| crystal | space group | system | functional | remark | theoretical smallest direct gap [eV] | measured |
|---|---|---|---|---|---|---|
| AlHKSb | R3m, #160 | ε_biax = +2% in the (0001) plane, all other strains zero | HSE06 hybrid DFT | - | 2.387 | - |
| Ga2Se2Te | I4_1md, #109 | under biaxial strain of +4.5% in the (100) plane | HSE06 hybrid DFT | - | 2.130 | - |
| Ca2IO6Tl | R3, #146 | - | RS-DDH | - | 4.593 | - |
| BaO | F-43m | - | DFT-LDA | - | 3.579 | BaO (NaCl type, Fm-3m): smallest direct gap = 3.98 eV (single crystal, 2 K, direct gap at X point) |
| NH4At | Imm2 | -1% biaxial strain in the (001) plane | LDA+SOC | - | 1.990 | - |
| Cs2ZrBr5I | I4mm | -1.6% biaxial strain in the (100) plane | DD-RSH-CAM | - | 4.612 | - |
| In3GaAlN5 | R3m | +3% biaxial strain in the (10-10) plane | GW (G0W0 from HSE06) | - | 0.859 | - |
| IrLiSe2 | R-3m, #166 | - | revPBE0 | - | 2.604 | - |
| KO3Zr | C2/m, #12 | - | HSE06 hybrid DFT | - | 5.151 | - |
| CsH4Po4Rb3 | Imm2, #44 | - | HISS | doubtful | 0.873 | - |
| AlAs2In5P4 | P3m1, #156 | under biaxial strain of +2.4% in the (0001) plane | mTASK | - | 1.483 | - |
| KNa2POS3 | Cm | - | HSE06 hybrid DFT | - | 4.387 | - |